Simulation summary

| Compound | Case | Theory | Remark | Log10 of the net rate per site in s⁻¹, ignoring competing reactions (150 °C) | Log10 of the net rate per site in s⁻¹, ignoring competing reactions (250 °C) | Log10 of the net rate per site in s⁻¹, ignoring competing reactions (350 °C) |
|---|---|---|---|---|---|---|
| methylated amorphous SiO2 as a model for SiOCH, with 2.8 Si–CH3 nm⁻² and 1.4 OH nm⁻² | reaction O-H* + Ru(tmm)(CO)3 → O-Ru(CO)3(tmm·H)* (Ru(tmm)(CO)3 = tricarbonyl(trimethylenemethane)ruthenium) at a full inhibitor layer of methanesulfonic acid (bound by MeSO3H + OH* → CH3SO3* + H2O; 0.7 per nm²), cell footprint 1.45 nm², gas pressure set to 10 Pa | transition-state theory on ωB97M-V//r2SCAN+rVV10 | not checked against measurements; one patch of a glass that a learned potential made; the product can fall back, so it assumes a further step that takes 1 s; the slab may have a lower form; with estimated vibrations | -26.3 | -22.7 | -21.3 |